* Cl2SeSr2 in #164: r²SCAN mass density 3.64 g/cm^3, signed distance to the hull of all other phases (positive above) 30 meV/atom, energy of cohesion 4.38 eV atom⁻¹
* FPSr2 in #59: r²SCAN bulk modulus B0 49 GPa
* As2FeSc6 in #189: r²SCAN maximum atomic magnetic moment μ_max 2.25 μB, magnetisation μ0M 0.04 T, unsigned degree of spin polarisation at EF 38 %, ferromagnetic stabilization energy relative to the lowest competing magnetic order 9 meV per magnetic atom
* B2 CoGa, double counting: fixed, bands: r2scan, kelvin: 600: r²SCAN+DMFT at 600 K with a fixed double counting magnetic-ion contribution to the states at the poorer edge of the DMFT gap (0 if there is no gap or a wide band sets it) 0.00 %
* Ti3S in Cmcm: r²SCAN mass density 4.83 g/cm^3, signed distance to the hull of all other phases (positive above) -12 meV/atom, DOS(EF) 0.64 per eV per atom
* Li4B2O5 in C2/c: r²SCAN+rVV10 rigidity modulus 38 GPa, Young's modulus E 98 GPa
* Ga3Se in #166: the RPA on the bulk modulus (on r²SCAN's orbitals) B0 (RPA) 53.3 GPa
* MgNi2O3 in #139: r²SCAN bulk modulus B0 199 GPa